GGA-PBEsol gives GaPSr (P4/nmm) (constrained to the SrSnP lattice) (remark: without LO-TO splitting) a top zone-centre optical mode of 353 cm^-1.
r²SCAN+D4 gives Al2As3Ga2P (Fmm2) (+0.75% (001) biaxial strain) (remark: without LO-TO splitting) a top zone-centre optical mode of 418 cm^-1.